First-principles data

When ZnIr$_2$YLa (Pmmn) (at a pressure of 3 GPa) is calculated with r2SCAN meta-GGA, the V/N is 20.5 Å^3/atom.
When FeMn$_3$Nb$_4$ (Pmmm) is calculated with TM, the near-Fermi-level density of states (DOS, window half-width ≈ 0.2 eV) is 0.587 states/eV per atom, the spin polarization ratio near the Fermi energy is 45.31 % and the largest atomic spin magnetic moment is 1.073 Bohr magnetons.
We ran LDA (VWN) on CoIr$_5$ (Amm2) (uudd state) and found that its calculated E$_{gap}$ is 0.00 eV.
We ran HSE06 hybrid DFT on Ga$_4$B$_2$N$_4$AsP (Cm) and found that its calculated E$_{gap}$ is 1.90 eV.